Calculated properties

Task: estimate the DFT-HSE06 result for NbPd$_{2}$ [Immm] (uniaxially strained by +3% along [100]).
Answer: density of states within about 0.2 eV of the Fermi level 0.480 states/eV per atom, mean Fermi velocity 6.265 10⁵ m/s, energy relative to the unstrained cell 4.931 meV/atom and uniaxial stress, positive in tension 3.430 GPa

Task: estimate the DFT-r2SCAN result for Hf$_{2}$TaGe$_{6}$ [C222].
Answer: density of states within about 0.2 eV of the Fermi level 0.270 states/eV per atom

Task: estimate the DFT (LDA) result for RhGe2 [Fm-3m].
Answer: density of states within about 0.2 eV of the Fermi level 0.419 states/eV per atom and mean Fermi velocity 7.201 10⁵ m/s

Q: What does DFT-r2SCAN give for Ir$_{4}$Pt$_{5}$ [I4/mmm]?
A: The density of states within about 0.2 eV of the Fermi level is 1.412 states/eV per atom.

Q: What does DFT (LDA) give for Sr$_{2}$Rh$_{2}$Fe [Immm] (remark: not the ground state)?
A: The density of states within about 0.2 eV of the Fermi level is 0.973 states/eV per atom, the spin polarisation near the Fermi level is -39.24 % and the largest spin moment on one atom is 2.741 μB.

Q: What does r2SCAN+D3(BJ) give for Hf2TaS5Te [P3m1] (-0.8% biaxial strain in the (0001) plane)?
A: The density of states within about 0.2 eV of the Fermi level is 0.333 states/eV per atom, the energy relative to the unstrained cell is 1.512 meV/atom and the mean in-plane stress, positive in tension is -1.385 GPa.

Task: estimate the r2SCAN+rVV10 result for Hf$_{2}$Ga$_{3}$ [Cmcm].
Answer: density of states within about 0.2 eV of the Fermi level 0.369 states/eV per atom

Task: estimate the DFT-PBEsol result for UFeGa5 [P4/mmm] (+3% uniaxial strain along [110], other dimensions held) (remark: doubtful).
Answer: density of states within about 0.2 eV of the Fermi level 0.891 states/eV per atom, spin polarisation near the Fermi level 10.54 %, largest spin moment on one atom 1.375 μB, energy relative to the unstrained cell 8.305 meV/atom and uniaxial stress, positive in tension 5.047 GPa

Q: What does DFT (LDA) give for IrNiCoCu [P3m1]?
A: The density of states within about 0.2 eV of the Fermi level is 1.190 states/eV per atom, the mean Fermi velocity is 2.484 10⁵ m/s, the spin polarisation near the Fermi level is -27.40 % and the largest spin moment on one atom is 1.611 μB.

Task: estimate the HISS result for cubic BaMoO$_{3}$.
Answer: density of states within about 0.2 eV of the Fermi level 0.300 states/eV per atom

Task: estimate the DFT-PBEsol result for LuCoGa$_{5}$ [P4/mmm] (uniaxially strained by -0.8% along [110]).
Answer: density of states within about 0.2 eV of the Fermi level 0.270 states/eV per atom, energy relative to the unstrained cell 0.482 meV/atom and uniaxial stress, positive in tension -1.099 GPa

Q: What does DFT-PBEsol give for YZn$_{2}$Al [Cmcm]?
A: The density of states within about 0.2 eV of the Fermi level is 0.317 states/eV per atom.

Task: estimate the DFT-r2SCAN result for Ir$_{2}$SnPb$_{7}$ [Cm] (biaxial ε$_{∥}$ = +1.5%, (001) plane).
Answer: density of states within about 0.2 eV of the Fermi level 0.435 states/eV per atom, energy relative to the unstrained cell 4.979 meV/atom and mean in-plane stress, positive in tension 1.889 GPa

Task: estimate the TM result for In$_{4}$Sb [P-3m1].
Answer: density of states within about 0.2 eV of the Fermi level 0.504 states/eV per atom

Q: What does r2SCAN+rVV10 give for NiTa$_{2}$Se$_{6}$ [C2/m] (external pressure of 2 GPa)?
A: The density of states within about 0.2 eV of the Fermi level is 0.163 states/eV per atom.

Q: What does mBEEF give for BaCu$_{2}$SnGe [I4mm] (biaxial ε$_{∥}$ = -1.2%, (001) plane)?
A: The density of states within about 0.2 eV of the Fermi level is 0.371 states/eV per atom.

Q: What does DFT-HSE06 give for Hf$_{2}$Ge [I4/mcm] (uniaxially strained by +0.5% along [001]) (remark: doubtful)?
A: The density of states within about 0.2 eV of the Fermi level is 0.352 states/eV per atom.

Task: estimate the SCAN result for purple plague (AuAl$_{2}$) [Fm-3m].
Answer: density of states within about 0.2 eV of the Fermi level 0.291 states/eV per atom and mean Fermi velocity 11.31 10⁵ m/s

Q: What does WC give for Ti$_{3}$VCrN$_{5}$ [R3m] (biaxial ε$_{∥}$ = +2%, (0001) plane)?
A: The density of states within about 0.2 eV of the Fermi level is 0.498 states/eV per atom, the spin polarisation near the Fermi level is -1.54 % and the largest spin moment on one atom is 2.051 μB.

Task: estimate the DFT-HSE06 result for BaAg$_{2}$Ga$_{3}$ [P6/mmm] (remark: doubtful: the k-mesh, or the interpolation on it, may be too coarse).
Answer: density of states within about 0.2 eV of the Fermi level 0.336 states/eV per atom

Task: estimate the DFT-r2SCAN result for Be$_{5}$Fe [F-43m] (uniaxially strained by -3% along [001]).
Answer: density of states within about 0.2 eV of the Fermi level 0.423 states/eV per atom, spin polarisation near the Fermi level -71.64 %, largest spin moment on one atom 1.844 μB, energy relative to the unstrained cell 5.044 meV/atom and uniaxial stress, positive in tension -8.366 GPa

Q: What does DFT (LDA) give for nickeline (NiAs) [P63/mmc] (+3% biaxial strain in the (10-10) plane, other dimensions held)?
A: The density of states within about 0.2 eV of the Fermi level is 0.617 states/eV per atom, the mean Fermi velocity is 5.175 10⁵ m/s, the energy relative to the unstrained cell is 25.85 meV/atom and the mean in-plane stress, positive in tension is 9.446 GPa.

Q: What does r2SCAN-L give for Ga3N2As [I-4m2]?
A: The density of states within about 0.2 eV of the Fermi level is 0.089 states/eV per atom.

Task: estimate the DFT-PBEsol result for Fe$_{2}$WCSn [P4/mmm].
Answer: density of states within about 0.2 eV of the Fermi level 0.638 states/eV per atom, spin polarisation near the Fermi level -38.89 %, shear modulus (Hill average) 108.9 GPa, Young's modulus (Hill average) 280.6 GPa, elastic constant C11 362.7 GPa and elastic constant C12 164.7 GPa